Simulation summary

At the r2SCAN level, an O atom (of a hydroxyl; neighbours Ga at 1.92 Å (which has 4 O), In at 2.17 Å (5 O); H at 0.974 Å; 0.97 Å from the defect) at interstitial H (charge -1; as a hydroxyl; nearest metals Ga at 2.4 Å, In at 2.7 Å, In at 2.8 Å, Ga at 3.0 Å and Ga at 3.1 Å) in amorphous In-Ga oxide (In:Ga = 1:1) (remark: such values missed their lab check; a learned potential made the glass; it may ionize in a larger cell; metals trap two of the electrons, and in HSE06 such forms are almost never as stable as charge +1; the sign means little, as η is near 1) shows a quadrupole coupling C_Q of ¹⁷O of -6.85 MHz and a field-gradient asymmetry η of 0.85.
According to HSE06, interstitial hydrogen near the interface between amorphous HfO₂ and the underlying amorphous In₂O₃ (depth of 0.6 Å in amorphous In₂O₃ from interface 1, 1 O neighbor(s) in charge state +1, 2 Hf and 1 In neighbor(s) in charge state -1) (remark: one site in one model; a metastable level; this method missed its lab check; includes rebonding) has a mass-weighted displacement ΔQ between the charge states (0/-1) of 20.6 amu^½ Å.
At the transition-state theory on PBEsol level, a single Sn adatom at a B step (with a triangular microfacet) of Pd(111) (remark: the same calculation in r2SCAN+rVV10 missed its lab check on barriers; the program warned about an electronic state; only a scale, as the barrier is under 3 kT) shows a rate per path of hopping on the terrace (250 °C) of 9.4e+10 s⁻¹ and a rate per path of hopping on the terrace (400 °C) of 1.8e+11 s⁻¹.
At the HSE06 (partly with r2SCAN force constants) + T-matrix and Boltzmann transport level, interstitial Ni in zinc-blende AlP in F-43m (neutral, 1e20 defects/cm³) (remark: the same calculation in r2SCAN missed its lab check; rough, as an atom is too loosely held to be harmonic) shows a lattice thermal conductivity at 300 K (with only the defect's force-constant change, as if it had no mass) of 69.3 W/(m K).
At the PBEsol level, a single Rh adatom on Pt(100) (remark: the same calculation in r2SCAN+rVV10 missed its lab check on metal adatoms; functionals disagree on its spin) shows an adsorption energy from the free atom (negative if bound) of -5.826 eV.
At the RPBE on r2SCAN geometries level, a recoiling Te atom in Sb2Te3 (tetradymite structure, bonded to 3 Sb, 140-atom cell at 0 K, at r2SCAN+rVV10's lattice, kicked about 3° off [10-10], 64° from pointing at a bonded neighbour, on a line that passes 1.8 Å from the Sb atom 4.9 Å ahead, one trajectory after a recoil of 8.29 eV) (remark: not checked against measurements) shows an energy stored in the relaxed damage of 3.36 eV.
At the HSE06 level, Sr on the Zr site in ordered Hf₀.₅Zr₀.₅O₂ in #4 (chemically ordered alloy) (remark: the carriers may be the host's own; a charge may not be stable; the host's gap may be too narrow) shows a transition level above valence band (+2/0) of 0.74 eV and a transition level below conduction band (+2/0) of 5.00 eV.
According to PBEsol ΔSCF on r2SCAN+rVV10 geometries, a C atom (in a molecule with no bond to the surface; bonded to 3 H and N; one of 4 alike) of intact adsorbed Hf(NEtMe)4 on hydroxylated α-Al₂O₃(0001) surface with 15.3 bridging OH groups per nm² (adsorbate coverage of 0.73 per nm²) (remark: its lab check passed, but had no case like this) has a core-level C 1s binding energy (from the vacuum level of the adsorbate-free surface, calibrated to one measured line) of 289.94 eV.
According to r2SCAN, rhombohedral (R3m) InGaZnO₄ in which 1.56% of the O is replaced by I ([I] = 7.7×10²⁰ cm⁻³) (Ga and Zn on distinct layers, neutral supercell dopants, site coordinated by 1 Ga + 3 Zn, host r2SCAN lattice constants, SOC neglected) (remark: the same calculation in HSE06 missed its lab check) has a Fermi level above the valence band edge of 2.766 eV, a rise of the absorption edge of 1.025 eV, an optical effective mass of the electrons of 0.380 m_e and a unscreened plasma energy of 1.67 eV.
At the HSE06 level, C on O's site with added F near the interface of amorphous SiO₂ on amorphous InGaZnO₄ (model 2) (1.9 Å from interface 1 on the amorphous InGaZnO₄ side) (remark: one site in one model; includes a wider rearrangement of the stack; an unsure charge correction; its depth differs with its charge; not checked against measurements) shows a passivation reaction energy (negative if exothermic) exchanging atoms with F2 molecules (Fermi level at mid-gap of amorphous InGaZnO4) of -2.39 eV and a passivation reaction energy (negative if exothermic) from HF, releasing 1/2 H2 (Fermi level at mid-gap of amorphous InGaZnO4) of 0.51 eV.
At the r2SCAN level, brittle cleavage parallel to the (100) crystallographic plane of HfO₂ in #137 (tetragonal phase, slab split between planes separated by 1.79 Å, each face exposing both Hf and O) shows a rigid separation energy (at a rigid opening of 0.15 Å) of 0.190 J/m², a rigid separation energy (at a rigid opening of 0.3 Å) of 0.622 J/m², a rigid separation energy (at a rigid opening of 0.45 Å) of 1.151 J/m², a rigid separation energy (at a rigid opening of 0.6 Å) of 1.693 J/m², a rigid separation energy (at a rigid opening of 0.8 Å) of 2.362 J/m² and a rigid separation energy (at a rigid opening of 1.05 Å) of 3.061 J/m².
At the RPBE//rev-vdW-DF2 level, the reaction Pt(CH2CHCH2)2* → Pt(CH2CHCH2)(CH2CHCH)* + H* on Si-terminated PtSi(011) (axes b < a < c) precovered with 3.8 CH2CHCH2 per nm² (simulation cell of 1.58 nm² in the surface plane) (remark: the layer rearranges into a higher form than its reference, and a lower one may exist; any barrier to entering the layer is left out) shows an energy of the transition state relative to the gas-phase reactant of 1.27 eV.
At the PBEsol level, antipolar orthorhombic (Pbca) HfO₂ doped with 6.25 cat.% La, charge-compensated by oxygen vacancies on 1.56% of the O sites (in-plane cell vectors of the polar phase's (111) plane scaled by -1% biaxial strain, own orientation of lowest energy, one special quasi-random Hf₃₀La₂O₆₃ cell) (remark: not checked against measurements) shows a shortest edge of the pseudocubic cell of 5.002 Å, a middle edge of the pseudocubic cell of 5.067 Å and a longest edge of the pseudocubic cell of 5.231 Å.
According to PBE0-D3(BJ) on r2SCAN+rVV10 geometries, the reaction Ta-O + H2S → Ta-SH + H-O of one molecule with one Ta-O bond in vitreous Ta₂O₅ (for one 1.94 Å Ta–O bond selected for low product energy, attacked Ta coordinated by 6 O, leaving O by 2 Ta, Ta–O–Ta angle 133°) (remark: barely checked against measurements; a learned potential made the glass; other bonds change too; probably about 0.2 eV too low, to judge by coupled cluster on molecules; the search is unsure in glasses with a metal; the attacked bond doesn't fully break; a higher saddle may lie on the way) has a transition-state energy (relative to the free gas and the empty glass) of 3.76 eV.
According to r2SCAN-D4//ωB97X-D3(BJ), the gas-phase protolysis TaCp(CO)4 + HBr → TaBr(CO)4 + CpH (remark: the same calculation in ωB97M-V missed its lab check on transition metals' reaction enthalpies) has a reaction enthalpy at 298 K of 76.3 kJ/mol.
At the r2SCAN level, an O atom (bonded to 1 Ga and 3 Zn; to 1 Ga and 2 Zn without the defect; 3.43 Å from the defect) at interstitial H (charge -1; as H on metal; nearest metals Ga at 1.6 Å, Zn at 2.1 Å, Ga at 2.3 Å, Ga at 2.9 Å and Ga at 3.1 Å) in amorphous Ga-Zn mixed oxide with a molar Ga-to-Zn ratio of 2:1 (remark: such values missed their lab check; a learned potential made the glass; usually not the lowest form at this charge; includes a lasting rearrangement of the glass; the sign means little, as η is near 1) shows a quadrupole coupling C_Q of ¹⁷O of 3.32 MHz and a field-gradient asymmetry η of 0.92.
At the RPBE on r2SCAN geometries level, the recoil ejection of ZnF from the surface of a-InGaZnO₄ with OH (reconstructed) + 5.2 HF nm⁻² (ZnF (bridging ligands included) kicked normal to and out of the surface, 3 Zn-O, 1 Zn-F and 1 F-Zn bonds to the surface, Zn lying 3.80 Å below the top atom, 1.16 nm² lateral cell, 0 K) (remark: not checked against measurements; a learned potential made the glass) shows a frozen-atom removal energy (to take neutral ZnF far away with every atom frozen) of 6.22 eV.
According to LAK on r2SCAN geometries, a Ga atom (bonded to 4 O; to 5 O without the defect; 2.40 Å from the defect) at an O vacancy (charge +2; the missing O was bonded to 3 In and 1 Ga; nearest metals In at 1.9 Å, In at 2.2 Å, Ga at 2.4 Å, In at 2.6 Å and In at 3.3 Å) in amorphous In-Ga mixed oxide with a molar In-to-Ga ratio of 3:1 (remark: such values missed their lab check; a learned potential made the glass) has a quadrupole coupling C_Q of ⁷¹Ga of 18.2 MHz.
At the LAK on r2SCAN geometries level, an O atom (bonded to 2 In and 1 Ga at 1.91 to 2.15 Å) (the lower in coupling of 2 such) in amorphous In-Ga mixed oxide with a molar In-to-Ga ratio of 1:2 (pristine structure from quench run 3) (remark: such values missed their lab check; a learned potential made the glass) shows a quadrupole coupling C_Q of ¹⁷O of -2.73 MHz.
At the r2SCAN + a Boltzmann size-effect model level, Ni3Sn4 in C2/m ((110) top surface, current in that plane and perpendicular to [001], single crystal with fully diffuse surfaces) (remark: not checked against measurements; its bulk resistivity comes from a calculation that missed its lab check) shows a thin-film resistivity at 295 K (5 nm thick) of 51.3 μΩ cm, a thin-film resistivity at 295 K (10 nm thick) of 37.1 μΩ cm and a thin-film resistivity at 295 K (20 nm thick) of 29.2 μΩ cm.
According to r2SCAN + transition-state theory, interstitial H in amorphous In-Ga-Zn oxide (In:Ga:Zn = 3:2:1) (174-atom sample no. 3) (remark: a learned potential made the glass; the activation energy is too high, to judge by measurements) has a log10 of the diffusivity's Arrhenius prefactor in cm²/s (charge +1, 100 to 400 °C) of -0.6.
According to HISS, Si-site P complexed with H in the vicinity of the Si(001)–Si₃N₄ interface (at a depth of 1.2 Å in the Si from interface 1) (remark: one site in one model; shallow levels aren't counted) has a stable charge with the Fermi level at the VBM of Si of 2 e and a stable charge with the Fermi level at the CBM of Si of 0.00 e.
According to PBEsol, the band of the torsion of OH bonded to Si (one mode per cell) at the reacting site after the step O-HfI3* + H → O-HfI2* + HI (earlier: HfI4 binds at O-H and loses I as HI) on α-cristobalite SiO₂(101) surface with 4.9 single silanol groups per nm² (lateral cell size 1.6 nm²) (remark: not checked against measurements; the product may have lower forms) has an infrared intensity (per cell, field normal to the surface) of 2.1 km/mol.
According to r2SCAN+rVV10//rev-vdW-DF2, SiCl₄* on Si-terminated IrSi(011) (b < a < c) at a preadsorbed Ir coverage of 19.1 nm⁻² (simulation cell of 1.57 nm² in the surface plane) (remark: the same calculation in rev-vdW-DF2 missed its lab check on clean surfaces; the surface itself rearranges; it binds differently on the clean surface) has a change in adsorption energy from the clean surface (positive if weaker) of -0.30 eV.
According to r2SCAN+rVV10 on r2SCAN geometries, an added Ge atom in a-SiBCN (8% H) (charge q = +2, E_F − E_VBM = E_g/2, mean of the per-cell minimum-energy sites) (remark: not checked against measurements; the glass is a bond-switching model; the guest binds to a flaw of the glass in some cells; the glass settled further in some cells) has a solution energy (against bulk Ge) of 0.86 eV and a solution energy (against a free Ge atom) of -3.20 eV.
According to dielectric-dependent range-separated hybrid r2SCAN, two C atoms substituting for neighbouring S atoms in the same atomic plane of free-standing monolayer 2H-MoS₂ (remark: such values missed their lab check) has a transition level below conduction band (-1/-2) of -0.02 eV.
According to r2SCAN, vanadium (V, which isn't a vacancy) on Hf's site in HfSiO4 in I41/amd has a Bader charge of the V atom (defect charge +1) of 2.39 e, a Bader charge of the V atom (defect charge 0) of 2.27 e, a Bader charge of the V atom (defect charge -1) of 2.03 e and a Bader charge of the V atom (defect charge -2) of 1.58 e.
According to r2SCAN, dissolved V in Ni3Si in Pm-3m (rich limits set by the pure elements or spontaneous vacancies, ignoring other compounds) (remark: not checked against measurements) has an equilibrium activation energy of diffusion as an interstitial, from its most stable site (Ni-rich) of 5.69 eV and an equilibrium activation energy of diffusion as an interstitial, from its most stable site (Si-rich) of 5.04 eV.
According to r2SCAN, an O atom (bonded to 3 Ga; 3.89 Å from the defect) at interstitial H (charge -1; as a hydroxyl; nearest metals Ga at 2.4 Å, Ga at 2.5 Å, Ga at 2.7 Å, Ga at 3.3 Å and Ga at 3.3 Å) in amorphous Ga2O3 (remark: such values missed their lab check; a learned potential made the glass; metals trap two of the electrons; includes a lasting rearrangement of the glass) has a quadrupole coupling C_Q of ¹⁷O of 6.56 MHz and a field-gradient asymmetry η of 0.37.
At the r2SCAN level, an O atom (bonded to 3 Ga; 2.37 Å from the defect) at an O vacancy holding one H (charge -1; as H on metal; the missing O was bonded to 2 Ga and 1 Zn; nearest metals Ga at 1.4 Å, Ga at 2.0 Å, Zn at 2.0 Å, Ga at 3.3 Å and Ga at 3.5 Å) in amorphous Ga-Zn mixed oxide with a molar Ga-to-Zn ratio of 1:1 (remark: such values missed their lab check; a learned potential made the glass; metals trap two of the electrons; includes a lasting rearrangement of the glass) shows a quadrupole coupling C_Q of ¹⁷O of 5.75 MHz and a field-gradient asymmetry η of 0.46.
According to ωB97M-V/SMD//B3LYP-D4, the aqueous reaction Si(CH3)3(OSi(OH)3) + HF → Si(OH)(CH3)3 + SiF(OH)3 (undissociated molecules at 1 mol/L in pure water, no explicit solvent) (remark: checked against only a few measurements; the continuum hydrates HF too weakly) has a Gibbs energy of reaction at 25 °C of -28.4 kJ/mol and an electronic energy of reaction of -16.1 kJ/mol.
At the r2SCAN ΔSCF on r2SCAN+rVV10 geometries level, an F atom (bonded to W; one of 6 alike) of intact adsorbed WF6 on hydroxylated (111) surface of MgO with a bridging OH coverage of 13.1 nm⁻² (adsorbate coverage of 1.09 per nm²) (remark: not checked against measurements; at best metastable, as a reacted form is lower; a bond of the surface opens) shows an initial-state part of the F 1s shift (relative to F bonded to W in gaseous WF6) of -4.96 eV.